DFT results

* CuTiO3 (P-1): HSEsol (remark: without LO-TO splitting) highest optical phonon frequency at Γ 770 cm⁻¹
* Ca6NbO8 (Cmmm): r2SCAN rigidity modulus 73 GPa, Young's modulus E 179 GPa
* Mn$_{3}$TaO$_{8}$ (Cmmm): HSE06 computed direct band gap 1.87 eV, volumetric mass density 6.48 g/cm3, E$_{hull}$ (compound itself excluded from the hull) 23 meV per atom
* titanium dichloride (TiCl$_{2}$) (Cmcm): r2SCAN+U+rVV10 computed band gap E$_{g}$ 1.5 eV
* KGaTe$_{2}$ (I4/mcm), carriers: holes, per-atom: 0.1: r2SCAN superconducting T$_{c}$ at 0.1 holes/atom (r2SCAN) 0.2 K, superconducting critical temperature T$_{c}$ at a hole doping of 0.1 per atom (anisotropic theory, r2SCAN) 0.2 K, r2SCAN electron-phonon coupling constant λ at a doping of 0.1 holes per atom 0.36, r2SCAN logarithmically averaged phonon energy ħω_log at a doping of 0.1 holes per atom 7.7 meV
* Na$_{3}$TaSeS$_{3}$ (R3c): r2SCAN+rVV10 incompressibility 24 GPa
* EuGe2-type barium disilicide: r2SCAN volumetric mass density 4.20 g/cm3, E$_{hull}$ (compound itself excluded from the hull) 31 meV per atom, atomization energy per atom 4.22 eV atom⁻¹, density of states at the Fermi level 0.28 per eV per atom; vs experiment: density = 4.26 g/cm³ (high-pressure form, EuGe2 type)
* ZnGe$_{2}$Se (Pmn2$_{1}$): G0W0 from r2SCAN (with r2SCAN's spin-orbit coupling added) computed direct QP gap (G₀W₀+SOC) 1.21 eV, computed G₀W₀+SOC gap difference E$_{g}$(direct) − E$_{g}$(fundamental) 0.00 eV
* MgSi$_{12}$C$_{12}$ (P3m1): HSE06 magnetic moment per atom 0.0 μB per atom
* orthorhombic potassium niobate: r2SCAN, at 0 K, by one route P$_{s}$ 47.3 μC cm⁻²; vs experiment: spontaneous polarisation = 37 μC/cm²
* Cs2AgNbTe4 (P-1): r2SCAN+rVV10, quasi-harmonic to first order direction-averaged linear expansion coefficient α$_{L}$(300 K) computed with the r2SCAN functional 25.3 10⁻⁶/K, r2SCAN-calculated mean Grüneisen constant at 300 K 1.22, α$_{V}$ B$_{T}$ (300 K, r²SCAN) 1.25 MPa/K
* Mg$_{4}$Cu$_{3}$ZnGe$_{4}$ (P$\bar{4}$3m): r2SCAN+rVV10 incompressibility 81 GPa
* MnPt$_{3}$O$_{6}$ (Cmmm): r2SCAN+U incompressibility 217 GPa
* RbBaTiTaO$_{6}$ (R3m): TASK computed band gap E$_{g}$ 3.2 eV
* MgZnSc$_{6}$Ti$_{8}$N$_{16}$ (P222): r2SCAN volumetric mass density 4.93 g/cm3, E$_{hull}$ (compound itself excluded from the hull) 49 meV per atom, atomization energy per atom 6.26 eV atom⁻¹, density of states at the Fermi level 0.29 per eV per atom
* CaThH$_{4}$ (P4/mmm): PBEsol volumetric mass density 5.93 g/cm3, E$_{hull}$ (compound itself excluded from the hull) 2 meV per atom, density of states at the Fermi level 0.26 per eV per atom